Calculated properties

Crystal & Case & Functional & Remark & Result \\
\hline
SiO2(101) (α-cristobalite, 4.9 single silanols/nm²) & reaction Ge-O-H* + ZnEt2 → Ge-O-ZnEt* + C2H6 (next cycle's ligand exchange; following O-H* + GeCl4 → O-GeCl3* + HCl and then O-GeCl3* + H2O → O-GeCl2(OH)* + HCl and then O-GeCl2(OH)* + H2O → O-GeCl(OH)2* + HCl and then O-GeCl(OH)2* + H2O → O-Ge(OH)3* + HCl; the grafted Ge is bonded to one O of the surface), lateral cell size 1.63 nm² & r2SCAN+rVV10 & this method missed its lab check on barriers; other bonds change too & reverse barrier (from the adsorbed products) 1.86 eV \\
Si(111) terminated with one Cl per outermost Si atom & etch step (*Si)2SiCl2 → the surface without it + SiCl2(g) (SiCl2 leaving; once the site has reacted with 1 Cl2), A = 1.15 nm² per surface cell & rev-vdW-DF2//r2SCAN+rVV10 & r2SCAN+rVV10 missed its lab check on barriers; a structure isn't fully relaxed; an adsorbed atom starts beneath the surface; includes the strain of a crowded layer; its electronic state is in doubt; other bonds change too & reverse barrier (from the adsorbed products) 0.75 eV \\
Si dangling bond back-bonded to three Si atoms near the SiO2/Si(001) interface (model 3) & 0.8 Å into the Si from interface 2, total charge 0, reaction: Si• + NH3 → Si-NH2 + H & HSE06 hybrid DFT & one path at one site in one model; the bonds that change differ from those named; the released atom ends up bonded, not free; the products have a lower arrangement; not checked against measurements & reverse barrier 0.72 eV \\